C10H11N3O [Cc] was studied in r2SCAN+rVV10 shifted to the HSE06 gap, where its calculated absorption threshold measured from the band-gap energy equals 0.00 eV, its direct absorption edge (α = 10 μm⁻¹) equals 3.41 eV, its direct contribution to the absorption coefficient at 589 nm equals 0.00 per μm and its theoretical maximum power conversion efficiency of a 0.5 μm thick solar cell from direct absorption equals 1.8 %. Na3Tl3SnO8 [R-3m] was studied in r2SCAN shifted to the HSE06 gap, where its calculated absorption threshold measured from the band-gap energy equals 0.72 eV, its direct absorption edge (α = 10 μm⁻¹) equals 3.43 eV, its direct contribution to the absorption coefficient at 589 nm equals 0.00 per μm and its theoretical maximum power conversion efficiency of a 0.5 μm thick solar cell from direct absorption equals 6.6 %. Within r2SCAN shifted to the HSE06 gap + spin-orbit coupling, K2BiInBr6 [R3] is found to have a calculated absorption threshold measured from the band-gap energy of 0.07 eV, a direct absorption edge (α = 10 μm⁻¹) of 1.93 eV, a direct contribution to the absorption coefficient at 589 nm of 17 per μm and a theoretical maximum power conversion efficiency of a 0.5 μm thick solar cell from direct absorption of 30.2 %. Within r2SCAN+rVV10 shifted to the HSE06 gap, Rb2K2OI2 [I4/mmm] is found to have a calculated absorption threshold measured from the band-gap energy of 0.27 eV, a direct absorption edge (α = 10 μm⁻¹) of 4.63 eV, a direct contribution to the absorption coefficient at 589 nm of 0.00 per μm and a theoretical maximum power conversion efficiency of a 0.5 μm thick solar cell from direct absorption of 8.3 %. Within r2SCAN shifted to the HSE06 gap, Cs2Hg(CO3)2 [C2/m] is found to have a calculated absorption threshold measured from the band-gap energy of 0.71 eV, a direct absorption edge (α = 10 μm⁻¹) of 5.36 eV, a direct contribution to the absorption coefficient at 589 nm of 0.00 per μm and a theoretical maximum power conversion efficiency of a 0.5 μm thick solar cell from direct absorption of 2.8 %. Rb2AgBi [Cmcm] was studied in r2SCAN shifted to the HSE06 gap + spin-orbit coupling, where its calculated absorption threshold measured from the band-gap energy equals 0.39 eV, its direct absorption edge (α = 10 μm⁻¹) equals 1.87 eV, its direct contribution to the absorption coefficient at 589 nm equals 28 per μm and its theoretical maximum power conversion efficiency of a 0.5 μm thick solar cell from direct absorption equals 22.3 %. BaCdS2 [Pnma] was studied in r2SCAN+rVV10 shifted to the HSE06 gap, where its calculated absorption threshold measured from the band-gap energy equals 0.25 eV, its direct absorption edge (α = 10 μm⁻¹) equals 3.60 eV, its direct contribution to the absorption coefficient at 589 nm equals 0.00 per μm and its theoretical maximum power conversion efficiency of a 0.5 μm thick solar cell from direct absorption equals 6.3 %. Within r2SCAN shifted to the HSE06 gap, GdOS [Cmce] is found to have a calculated absorption threshold measured from the band-gap energy of 0.96 eV, a direct absorption edge (α = 10 μm⁻¹) of 4.43 eV, a direct contribution to the absorption coefficient at 589 nm of 0.00 per μm and a theoretical maximum power conversion efficiency of a 0.5 μm thick solar cell from direct absorption of 1.8 %.